At the r2SCAN+rVV10 level, HgCd2O3 (C2/m) (partner: Ag(001)) shows a DFT (r2SCAN+rVV10) work of adhesion to the silver (001) surface of 1.11 J m-2, a wetting ratio with the silver (001) surface calculated using r2SCAN with the rVV10 van der Waals correction of 0.43 and an interface energy with Ag(001) (r2SCAN+rVV10) of 0.91 J m-2. At the r2SCAN+rVV10 level, tetragonal Ba2CuScO4 (P4/mmm, No. 123) (partner: Ag(001), face: (0 0 1)) shows a DFT (r2SCAN+rVV10) work of adhesion to the silver (001) surface of 0.86 J m-2, a wetting ratio with the silver (001) surface calculated using r2SCAN with the rVV10 van der Waals correction of 0.34 and an interface energy with Ag(001) (r2SCAN+rVV10) of 2.04 J m-2. At the r2SCAN+rVV10 level, tetragonal Zn2SnS4 (I-4, No. 82) (partner: Ag(001)) shows a DFT (r2SCAN+rVV10) work of adhesion to the silver (001) surface of 0.97 J m-2. According to r2SCAN+rVV10, trigonal Ba4Te2I3 (P-3m1, No. 164) has a DFT (r2SCAN+rVV10) work of adhesion to the silver (001) surface of 0.33 J m-2, an interface energy with Ag(001) (r2SCAN+rVV10) of 1.02 J m-2 and a wetting ratio with the silver (001) surface calculated using r2SCAN with the rVV10 van der Waals correction of 0.13. At the r2SCAN+rVV10 level, monoclinic CsSO2F (P21/m, No. 11) shows a DFT (r2SCAN+rVV10) work of adhesion to the silver (001) surface of 0.34 J m-2, an interface energy with Ag(001) (r2SCAN+rVV10) of 1.09 J m-2 and a wetting ratio with the silver (001) surface calculated using r2SCAN with the rVV10 van der Waals correction of 0.13. At the r2SCAN+rVV10 level, tetragonal SO2F2 (P41212, No. 92) shows a DFT (r2SCAN+rVV10) work of adhesion to the silver (001) surface of 0.21 J m-2, an interface energy with Ag(001) (r2SCAN+rVV10) of 1.17 J m-2 and a wetting ratio with the silver (001) surface calculated using r2SCAN with the rVV10 van der Waals correction of 0.08. At the r2SCAN+rVV10 level, monoclinic SrAl2O4 (P21, No. 4) shows a DFT (r2SCAN+rVV10) work of adhesion to the silver (001) surface of 0.85 J m-2 and a wetting ratio with the silver (001) surface calculated using r2SCAN with the rVV10 van der Waals correction of 0.33. At the r2SCAN+rVV10 level, monoclinic Sr3Al2As4 (C2/c, No. 15) shows a DFT (r2SCAN+rVV10) work of adhesion to the silver (001) surface of 1.05 J m-2. According to r2SCAN+rVV10, orthorhombic Rb2HfS3 (Pnma, No. 62) has a DFT (r2SCAN+rVV10) work of adhesion to the silver (001) surface of 0.51 J m-2, an interface energy with Ag(001) (r2SCAN+rVV10) of 1.11 J m-2 and a wetting ratio with the silver (001) surface calculated using r2SCAN with the rVV10 van der Waals correction of 0.20. According to r2SCAN+rVV10, monoclinic AlTaO4 (C2/m, No. 12) (partner: Ag(001)) has a DFT (r2SCAN+rVV10) work of adhesion to the silver (001) surface of 0.60 J m-2, a wetting ratio with the silver (001) surface calculated using r2SCAN with the rVV10 van der Waals correction of 0.23 and an interface energy with Ag(001) (r2SCAN+rVV10) of 1.79 J m-2. According to r2SCAN+rVV10, trigonal CaI2 (P-3m1, No. 164) has a DFT (r2SCAN+rVV10) work of adhesion to the silver (001) surface of 0.33 J m-2, an interface energy with Ag(001) (r2SCAN+rVV10) of 1.03 J m-2 and a wetting ratio with the silver (001) surface calculated using r2SCAN with the rVV10 van der Waals correction of 0.13. According to r2SCAN+rVV10, BaCaI4 (P2/c) has a DFT (r2SCAN+rVV10) work of adhesion to the silver (001) surface of 0.35 J m-2, an interface energy with Ag(001) (r2SCAN+rVV10) of 1.16 J m-2 and a wetting ratio with the silver (001) surface calculated using r2SCAN with the rVV10 van der Waals correction of 0.14.